{"compound": "hexagonal LiIO3", "experiment": "static permittivity 6.6 (for longitudinal-wave transducer element)", "method": "LDA", "static k value": 9.7}